Crystal	Space group	Functional	Average volume per atom [Å³ per atom]
AgAu7Zn2	No. 139	DFT (r2SCAN)	18.1